Simulation summary

Calculations on a surface Zr atom (bonded to 6 O, and to O of the adsorbate; 1.3 Å below the adsorbate-free surface's top heavy atom) beside intact adsorbed AlMe2(OiPr) on ZrO2(-111) (monoclinic, clean surface) (coverage 0.75 × 10¹⁴ cm⁻²) with r2SCAN+rVV10 yield a minimum bond distance r_min(Zr–O) of 2.04 Å, a largest bonded Zr–O distance of 2.29 Å and a Zr–O bond length to the adsorbate of 2.18 Å.